Computed values

Calculations on Bi2O4Pb in P2 with optB86b-vdW yield a computed smallest direct bandgap minus fundamental bandgap of an isolated layer of 0.01 eV, an IP of the freestanding monolayer of 4.56 eV, a vacuum level offset ΔE_vac between the two sides of an isolated layer of 0.00 eV, a computed band gap increase from bulk to freestanding monolayer of 0.07 eV and a net sheet magnetisation of a free-standing layer of 0 μB per nm².
With r2SCAN+D4, we obtain for Po3Sb2 in R-3m a computed smallest direct bandgap minus fundamental bandgap of an isolated layer of 0.26 eV, an IP of the freestanding monolayer of 4.58 eV, a vacuum level offset ΔE_vac between the two sides of an isolated layer of 0.00 eV, a computed band gap increase from bulk to freestanding monolayer of 0.36 eV and a net sheet magnetisation of a free-standing layer of 0 μB per nm².
Calculations on rhombohedral C60 polymer (C) in R-3m with r2SCAN+D3 yield a computed smallest direct bandgap minus fundamental bandgap of an isolated layer of 0.11 eV, an IP of the freestanding monolayer of 5.35 eV, a vacuum level offset ΔE_vac between the two sides of an isolated layer of 0.00 eV, a computed band gap increase from bulk to freestanding monolayer of 0.15 eV and a net sheet magnetisation of a free-standing layer of 0 μB per nm².
With r2SCAN+rVV10, we obtain for H2O2Pb4S5Sr2 in R-3m a computed smallest direct bandgap minus fundamental bandgap of an isolated layer of 0.00 eV, an IP of the freestanding monolayer of 1.78 eV, a vacuum level offset ΔE_vac between the two sides of an isolated layer of 0.00 eV, a computed band gap increase from bulk to freestanding monolayer of -0.14 eV and a net sheet magnetisation of a free-standing layer of 0 μB per nm².